Simulation summary

Within PBE, hexagonal Mn₆GaSn in P6̄m2, #187 (remark: not the ground state) is found to have a unit cell dimension a of 5.339 angstrom, a lattice constant c of 4.220 angstrom, a theoretical density of 8.258 g cm⁻³ and a mean nearest-neighbor separation of 2.519 angstrom.